Simulation summary

Compound	Symmetry	System	Method	Remark	Result
4H-carborundum	-	C–Mg defect pair (C_{Si}–Mg_{Si}), 4H polytype, charge +1, spin 3/2, on the hexagonal site of Si and the quasi-cubic site of Si, about Cs symmetry, nucleus: C with 3 C at 1.42 to 1.55 Å, part of the defect, 2.71 Å from the atom with the most spin	PBEsol on HSE06 geometries	-	A_iso(¹³C) 3.20 MHz; anisotropic ¹³C HFC A_aniso (A∥ = A_iso + 2A_aniso) -0.30 MHz; net spin within the atom's Voronoi cell 0.001 electrons
C	Fd-3m	Al on C's site next to Be on C's site, charge +1, spin 1, about C3v symmetry, nucleus: C with 4 C at 1.53 to 1.54 Å, 2.42 Å from the atom with the most spin, mean of 6 alike	r²SCAN on HSE06 geometries	in a test radical the isotropic part was over 25% off the all-electron value	A_iso(¹³C) 7.55 MHz; anisotropic ¹³C HFC A_aniso (A∥ = A_iso + 2A_aniso) 2.33 MHz